With r2SCAN, we obtain for rhombohedral Pt3Au2 (R-3m) a formation energy per atom of 0.03 eV/atom.
Calculations on HfMnB4 (Cmmm) with r2SCAN yield a formation energy per atom of -0.67 eV/atom.
Calculations on LaCuTe2 (P3m1) with r2SCAN+rVV10 yield a formation energy per atom of -1.11 eV/atom.
With r2SCAN, we obtain for KNi34Zn23GaGe5 (Cmmm) a formation energy per atom of -0.17 eV/atom.
Calculations on tetragonal Pb2SeF2 (I4/mmm) with r2SCAN+rVV10 yield a formation energy per atom of -1.75 eV/atom.
With r2SCAN, we obtain for orthorhombic BaAgScTe3 (Cmcm) a formation energy per atom of -1.34 eV/atom.
Calculations on trigonal RbPa3O8 (P-3m1) with r2SCAN+rVV10 yield a formation energy per atom of -3.60 eV/atom.
With r2SCAN, we obtain for NiPSe (Pbcn) a formation energy per atom of -0.35 eV/atom.
With r2SCAN, we obtain for cubic LiSr4B3N6 (Im-3m) a formation energy per atom of -1.28 eV/atom.
With r2SCAN+rVV10, we obtain for RbW3Te3 (P63/m) a formation energy per atom of -0.39 eV/atom.
With r2SCAN+rVV10, we obtain for rhombohedral Th3Sc3Hf4Pt7Au3Pb7Sn3 (R3m) a formation energy per atom of -0.85 eV/atom.
With r2SCAN, we obtain for cubic LaTl7 (Fm-3m) a formation energy per atom of -0.18 eV/atom.
With r2SCAN+U, we obtain for orthorhombic Sr7Cu16HgO24 (Pmm2) a formation energy per atom of -1.46 eV/atom.
Calculations on tetragonal Na2Sc2Hg3 (I4/mmm) with r2SCAN+rVV10 yield a formation energy per atom of -0.34 eV/atom.
With r2SCAN, we obtain for triclinic Fe5Pd3 (P-1) a formation energy per atom of -0.06 eV/atom.
Calculations on rhombohedral K3WO5 (R-3m) with r2SCAN yield a formation energy per atom of -2.07 eV/atom.
With r2SCAN+rVV10, we obtain for tetragonal BaLa4Y3Sb3Te5 (P4/mmm) a formation energy per atom of -1.64 eV/atom.
Calculations on tetragonal Ni4FeO5 (I4/m) with r2SCAN yield a formation energy per atom of -1.17 eV/atom.
Calculations on hexagonal AuHf3N2 (P63/mmc) with r2SCAN yield a formation energy per atom of -1.39 eV/atom.
With r2SCAN, we obtain for MgSi2B12 (Cm) a formation energy per atom of -0.05 eV/atom.
Calculations on tetragonal Nb4CoGa (P4/mcc) with r2SCAN yield a formation energy per atom of -0.20 eV/atom.
With r2SCAN+rVV10, we obtain for orthorhombic Ca7AgCu6O12Cl4 (Amm2) a formation energy per atom of -2.00 eV/atom.
With r2SCAN, we obtain for tetragonal Sr6In2NF (I4/mmm) a formation energy per atom of -1.12 eV/atom.
Calculations on monoclinic Mn2Fe3Sb4 (C2/m) with r2SCAN yield a formation energy per atom of -0.02 eV/atom.